compound & system & theory & remark & q(E_F = E_VBM), Si [e] & defect charge state with the Fermi level at the Si conduction band edge [e] \\
\hline
regular near-interface Si-Si bond in SiO2/Si(001) after N addition (model 2) & distance from interface 1 into the Si: 1.9 Å & TASK & one site in one model; shallow levels aren't counted; the defect moves or rebonds away from this site; its rebonding leaves an atom further out short of a bond & 1 & -1 \\
P on Si's site with added H near the interface of Si4O5N2 on Si(001) & 7.7 Å into the Si from interface 1 & r²SCAN & one site in one model; shallow levels aren't counted; its depth differs with its charge & 2 & 0.00 \\
interstitial H in the HfSiO4/Si(001) interface region & HfSiO4 on the lower Si(001) face, interface 2, 7.9 Å into the Si, bonded to 2 Si for q = +1, to 1 Si for q = -1 & TASK & one site in one model; shallow levels aren't counted & 1 & -1 \\
substitutional Pt on the Si site near the Si(001) surface covered with Si3N4 & distance from interface 1 into the Si: 3.9 Å & HISS & one site in one model; shallow levels aren't counted & 1 & -1 \\